Computed values

| Crystal | Space group | Theory | ΔE_coh (DMC − DFT) [eV/atom] |
|---|---|---|---|
| TeSe3O9 | Cc | diffusion Monte Carlo on cohesion (with LDA's fixed nodes, against r²SCAN) | -0.20 |
| rhombohedral Ca4NH5 | #166 | diffusion Monte Carlo on cohesion (with LDA's fixed nodes, against r²SCAN+rVV10) | -0.19 |
| monoclinic CaSeO3 | #4 | diffusion Monte Carlo on cohesion (with LDA's fixed nodes, against r²SCAN) | -0.12 |
| monoclinic K2LiBO3 | #5 | diffusion Monte Carlo on cohesion (with LDA's fixed nodes, against r²SCAN) | 0.01 |